Computed values

At the DD-PBE0 on HSE06 geometries level, Ga on Si's site next to Mg on Si's site in 4H-SiC (space group P63mc) (4H polytype, charge 0, spin 3/2, on the hexagonal site of Si and the quasi-cubic site of Si, about Cs symmetry) shows a net spin on all the C atoms of 2.73 electrons, a net spin on all the Ga atoms of 0.01 electrons, a net spin on all the Mg atoms of 0.14 electrons and a net spin on all the Si atoms of 0.12 electrons.
At the DFT-HSE06 level, N on O's site next to N on O's site in hexagonal La2O3 (space group P-3m1) (charge +2, spin 1, on the O site with 6 La at a mean 2.73 Å and the O site with 4 La at a mean 2.39 Å, about Cs symmetry, nucleus: La with 6 O at 2.31 to 2.75 Å and 1 N at 2.70 Å, 2.7 Å from the atom with the most spin) shows a net spin on the atom (in its Voronoi cell) of 0.029 electrons, a net s spin on the atom (in its PAW sphere) of 0.002 electrons, a net p spin on the atom (in its PAW sphere) of 0.006 electrons, a net d spin on the atom (in its PAW sphere) of 0.009 electrons and a net f spin on the atom (in its PAW sphere) of 0.005 electrons.
According to ωB97X-D3(BJ), the transition state of the gas-phase ligand exchange Ti(N(CH3)2)2Cl2 + Al(CH3)3 → Ti(N(CH3)2)(CH3)Cl2 + Al(N(CH3)2)(CH3)2 (singlet-state reaction) has a magnitude of the imaginary frequency of 103 cm-1, a Cl-Al distance (additional bond between the two reactants) of 2.14 Å, a Cl-Al Mayer bond order (additional bond between the two reactants) of 1.04 and a total Hirshfeld charge on the first reactant's atoms of -0.01 e.
According to optB88-vdW//rev-vdW-DF2, atomic H on tetragonal-phase MoSi₂(112), Si termination, precovered by 1.8 C₆H₆ groups per nm² (cell cross-section 1.65 nm^2) (remark: the same calculation in rev-vdW-DF2 missed its lab check on clean surfaces; an adsorbed state may be short-lived; the clean surface's cell may differ in width) has a change in adsorption energy from the clean surface (positive if weaker) of 0.16 eV.
According to PBEsol on r²SCAN geometries, Sn migration by the vacancy mechanism in Ti2AlC (space group P63/mmc) (on Al's site, paired with a vacancy of Al) (remark: the same calculation in r2SCAN missed its lab check; diffusion in real samples may be far faster) has an activation energy of diffusion with equilibrium vacancies (against bulk Al) of 3.75 eV.
At the r²SCAN+rVV10 on rescaled rev-vdW-DF2 geometries level, subsurface interstitial N under the W(110) surface (the most weakly bound atom of an adsorbed layer of 10.5 N atoms/nm² (6 per cell), with the others left on the surface, most stable site 2.15 to 4.3 Å deep) (remark: the same calculation in rev-vdW-DF2 missed its lab check on pure metals) shows an energy relative to N on the surface of 1.55 eV.
According to DD-r²SCAN + one-dimensional multiphonon theory with HSE06 coupling, the Sb(Ga) defect in zinc-blende gallium monophosphide (total magnetic moment 0 μB for q = +2 and 1 μB for q = +1) (remark: other routes probably dominate; such values missed their lab check badly, and real capture can be far faster) has a direct multiphonon capture cross-section at 300 K (hole capture at charge +1) of 2.7e-23 cm².
At the transition-state theory on r²SCAN+rVV10 level, the etch step (*Ge)(*GeH)2Ge• + NF3(g) → (*Ge)(*GeH)2GeF + NF2(g) (the dangling bond taking F from NF3) on H/Ge(110) at a coverage of one H on every top-layer Ge atom (supercell cross-section 1.36 nm²) (remark: this method missed its lab check on barriers; semilocal DFT tends to lower or remove radicals' barriers) shows a log10 of the rate of crossing the barrier in s⁻¹ (from the gas at 1 Torr, per free site, 25 °C) of 2.7, a log10 of the rate of crossing the barrier in s⁻¹ (from the gas at 1 Torr, per free site, 250 °C) of 2.8, a log10 of the rate of crossing the barrier in s⁻¹ (from the gas at 1 Torr, per free site, 600 °C) of 3.2, a log10 of the rate constant of crossing the barrier in s⁻¹ (from the adsorbed state, 25 °C) of 10.9 and a log10 of the rate constant of crossing the barrier in s⁻¹ (from the adsorbed state, 250 °C) of 11.7.
At the r²SCAN on HSE06 geometries level, the O(N)–Mn(Ga) pair in wurtzite gallium mononitride (charge +1, spin 2, about Cs symmetry, nucleus: Ga with 4 N at 1.93 to 1.95 Å, 3.23 Å from the atom with the most spin, mean of 2 alike) shows a quadrupole coupling eQVzz/h of ⁶⁹Ga of -3.75 MHz and a net spin on the atom (in its Voronoi cell) of 0.014 electrons.
According to transition-state theory on RPBE//r²SCAN+rVV10, the reaction O-SiH(NMe2)(OH)* + H2O → O-SiH(OH)2* + HNMe2 (co-reactant's ligand exchange; following O-H* + SiH(NMe2)3 → O-SiH(NMe2)2* + HNMe2 and then O-SiH(NMe2)2* + H2O → O-SiH(NMe2)(OH)* + HNMe2; the grafted Si is bonded to one O of the surface) on α-cristobalite SiO₂(101) with a single-silanol density of 4.9 nm⁻² (slab area 1.63 nm² per cell) (remark: r2SCAN+rVV10 missed its lab check on barriers; a higher saddle may lie on the way) has a log10 of the rate constant of crossing the barrier in s⁻¹ (from the adsorbed state, 300 °C) of 4.5 and a log10 of the rate constant of crossing the barrier in s⁻¹ (from the adsorbed state, 400 °C) of 5.6.
At the r²SCAN+rVV10 level, the AbC BaC-stacked antiparallel heterobilayer of CdI₂-type ZnCl₂ (top) and PtS₂ (bottom) (stacking order: bottom → top, anions: uppercase, in-plane lattices: strained to match) (remark: not checked against measurements) shows a valence band maximum relative to the vacuum above (at 0.25 of the way from Γ to K) of -6.520 eV, a share of the valence band maximum on layer 1 from the bottom of 97 %, a share of the valence band maximum on layer 2 from the bottom of 3 %, a conduction band minimum relative to the vacuum above (at 0.46 of the way from Γ to M) of -4.506 eV, a share of the conduction band minimum on layer 1 from the bottom of 99 % and a share of the conduction band minimum on layer 2 from the bottom of 1 %.
According to DD-RSH-CAM, the Ga(Zn) defect in MgZn₇Se₈ (space group F4̄3m) (ordered alloy, 24g, Se×4 at 2.46 Å on average) has a distance from the Ga atom to its nearest neighbour, Se (charge +1) of 2.41 Å, a displacement of the Ga atom from the lattice site (charge +1) of 0.00 Å, a distance from the Ga atom to its nearest neighbour, Se (charge -1) of 2.59 Å and a displacement of the Ga atom from the lattice site (charge -1) of 1.56 Å.
According to RPBE//rev-vdW-DF2, C2* decomposition to 2 C* over RuAl(110) with mixed Al–Ru termination (remark: not checked against measurements) has a reaction energy (each species adsorbed separately) of -0.80 eV.
According to r²SCAN-D4/SMD//B3LYP-D4, the HF₂⁻ etching of the Si-H bond of the SiH(CH₃)₂-H cluster (model for H-rich SiC or SiCO) in water (1 M etchant, +3 explicit H2O, direct reaction, no adduct formed) (remark: this method missed its lab check) has a Gibbs energy barrier at 25 °C (largest rise from the reactants or any minimum reached first) of 77.5 kJ/mol and a log10 of the Eyring rate per bond in s⁻¹ (25 °C, 1 mol/L of etchant) of -0.8.
According to r²SCAN + harmonic transition-state theory, a regular Ga-O bond near the interface of SiO2 on the polar faces of GaN (0.0 Å into the GaN from interface 1, the Ga face, (0001), of GaN against SiO2, total charge 0, reaction: among the atoms of Ga-O + HF, a step that breaks Ga-O, Ga-F and O-H and forms Ga-F, Ga-O and O-H) (remark: one path at one site in one model; a more direct path may be much lower; may include a change elsewhere in the stack; only H's modes are counted, with one too many at the saddle; no tunnelling; not checked against measurements) has a kinetic isotope effect on the forward rate, hydrogen over deuterium (at 125 °C) of 1.2, a kinetic isotope effect on the forward rate, hydrogen over deuterium (at 400 °C) of 1.1, a kinetic isotope effect on the reverse rate, hydrogen over deuterium (at 125 °C) of 1.3 and a kinetic isotope effect on the reverse rate, hydrogen over deuterium (at 400 °C) of 1.2.
According to ωB97M-V/SMD//B3LYP-D4, the aqueous cleavage of the Si-N bond of Si(OH)3-NHSi(NH2)3 (a cluster model of silicon nitride) by HF (3 further explicit waters, etchant at 1 mol/L, associative path) (remark: this method missed its lab check) has an electronic energy of the reactant complex relative to the separated reactants of -83.0 kJ/mol, an electronic energy of the first transition state relative to the separated reactants (Si-F forms) of -32.2 kJ/mol, an electronic energy of the intermediate relative to the separated reactants (adduct) of -87.9 kJ/mol, an electronic energy of the second transition state relative to the separated reactants (Si-N breaks) of -77.9 kJ/mol and an electronic energy of the product complex relative to the separated reactants of -89.1 kJ/mol.